Simulation summary

The neutral V_Se defect (site 4 of 4) in Pb7SSe4Te2 (I4mm, No. 107) (simulation box of 28 atoms) was studied in AM05, where its M_tot per cell equals 0.000 μ_B and its largest local spin magnetic moment μ_spin equals 0.000 μ_B. Within PBEsol, PdPt3Si4 (Pm, No. 6) is found to have a bulk modulus K of 190 GPa. The (001) surface of Y5AsSb4 (I4/mmm) (15.1 Å film) was studied in LDA, where its work function equals 4.46 eV. the NiCuTe (110) surface (F-43m, No. 216) (slab thickness = 8.2 Å) was studied in r2SCAN, where its average DOS within approximately ±0.2 eV of the Fermi level equals 0.484 states/eV per atom. Within r2SCAN+SOC, Ag7Cu2In3 (Pm, No. 6) is found to have an average DOS within approximately ±0.4 eV of the Fermi level of 0.283 states/eV per atom. The (001) surface of ScNbGe (I4/mmm) (22.2 Å film) was studied in PBEsol+DMFT, where its largest local d moment surviving at long times in the paramagnet equals 0.124 μ_B, its max. instantaneous d moment equals 1.726 μ_B and its mass enhancement m*/m equals 1.042. Within BEEF-vdW, Mg3Y3PdAgAl (P-6, No. 174) is found to have a cell volume per atom of 23.3 A^3/atom. the Ag2CdSiSeTe3 (010) surface (Cm, No. 8) (slab thickness = 4.4 Å) was studied in PBEsol, where its theoretical minimum direct energy gap equals 1.684 eV. BaSr2In3 (P4/mmm, No. 123) was studied in LDA (remark: doubtful: it includes the strain energy of another functional's geometry), where its formation energy per atom equals -0.45 eV per atom. La5Si3O (Fmmm, No. 69) was studied in N12, where its average DOS within approximately ±0.4 eV of the Fermi level equals 0.951 states/eV per atom. Within r2SCAN+D3(BJ), the Ag_Pb defect in tetragonal lead monoxide (doped with 6.25% silver) is found to have a M_tot per cell of 1 μ_B and a largest local spin magnetic moment μ_spin of 0.406 μ_B. Within GW (G₀W₀@r2SCAN), the neutral Cd_Ni defect in Rb2CdNiF6 (Fm-3m, No. 225) (simulation box of 40 atoms) (remark: not the ground state; doubtful) is found to have a theoretical largest energy gap near the Fermi level of 5.530 eV and a theoretical HOMO-LUMO gap of 5.530 eV. Within HSE06, the MgHf2Ni2 (100) surface (P4/mbm, No. 127) (slab thickness = 7.2 Å) is found to have a work function of 4.00 eV. the MgRuNiGa (110) surface (F-43m, No. 216) (slab thickness = 10.5 Å) was studied in BEEF-vdW, where its theoretical band-gap energy equals 0.00 eV. Within r2SCAN, MnCo4 (P-1, No. 2) is found to have an average DOS within approximately ±0.4 eV of the Fermi level of 0.757 states/eV per atom, a spin polarization around the Fermi energy of -56.78 % and a largest local spin magnetic moment μ_spin of 3.196 μ_B. Within LDA, the (110) surface of Ti4InGa (C2/m) (11.4 Å film) is found to have an average DOS within approximately ±0.2 eV of the Fermi level of 1.195 states/eV per atom. The neutral V_Ge defect (site 4 of 5) in Ge5Se2Te3 (Cm, No. 8) (supercell size: 30 atoms, reference: pure elements) was studied in r2SCAN, where its E_f equals 0.38 eV. Within r2SCAN, Si substituting for Ge (next to 6 Fe and 3 Mn) in MnFeGe (P31m) (1 in 9) is found to have an average DOS within approximately ±0.4 eV of the Fermi level of 0.540 states/eV per atom, a spin polarization around the Fermi energy of -62.29 %, a M_tot per cell of 46.7 μ_B and a largest local spin magnetic moment μ_spin of 3.399 μ_B. Within HSE06, the Sr2Cu3Al6 (10-10) surface (P-62m, No. 189) (slab thickness = 20.1 Å) is found to have a work function of 2.89 eV. The (110) surface of U2PtC2 (I4/mmm) (7.4 Å film) was studied in CHGNet 0.3.0 (machine-learned potential), where its surface energy σ equals 0.96 J m⁻². A (010) film of Ni2GaP (about 8 Å thick (on the ordered crystal's own axes), with Sb for the outermost P) was studied in OFR2, where its theoretical band-gap energy equals 0.00 eV. The neutral In_Se defect (site 1 of 4) in InGaSe2 (P-6m2, No. 187) (simulation box of 48 atoms) was studied in optPBE-vdW (remark: doubtful), where its M_tot per cell equals 0.337 μ_B and its largest local spin magnetic moment μ_spin equals 0.026 μ_B. Within TM, the rhodium monoarsenide (100) surface (Pnma, No. 62) (slab thickness = 5.6 Å) is found to have a work function of 4.94 eV. BaCa (P4/nmm, No. 129) was studied in LDA (remark: doubtful: it includes the strain energy of another functional's geometry), where its formation energy per atom equals 0.06 eV per atom.